Simulation summary

Compound & Space group & System & Theory & Remark & Energy of formation [eV/atom] \\
\hline
CsPbI₂Br perovskite & P4/mmm, no. 123 & - & r²SCAN & - & -1.40 \\
NaLiGa2Se4 & C2221 & - & PET-OMat-S (machine-learned potential) & - & -0.85 \\
B₆AsSb₅ & P3m1, no. 156 & - & TPSS & - & 0.35 \\
Rb₃NbO₈ & I4̄2m, no. 121 & - & MACE-MPA-0 (machine-learned potential) & - & -1.54 \\
NaFeHfO₄ & Pmc2₁, no. 26 & - & PBE+U & - & -2.73 \\
Ti₃AlC & Pm3̄m, no. 221 & - & WC & - & -0.65 \\
Pd₅AuSn₂ & Amm2, no. 38 & - & revTPSS & doubtful: it includes the strain energy of another functional's geometry & -0.52 \\
BaMgHfZrO₆ & Pmmm, no. 47 & - & PBEsol & - & -2.99 \\
InScN2 & R3m & - & WC & - & -1.04 \\
ordered MgSe₀.₈Te₀.₂ & I4̄m2, no. 119 & - & PBEsol & - & -1.13 \\
CdO & - & two-dimensional crystal & MACE-MPA-0 (machine-learned potential) & - & -0.85 \\
TaVN2 & Pmm2 & - & PBE & - & -1.08 \\